Simulation summary

[WC] (100)-oriented AuSnSb2 surface in Cmmm, 5.9 Å thin film: calculated band gap E_g = 0.0 eV
[MS2] BaCuAgO2 in C2/c: calculated band gap E_g = 2.0 eV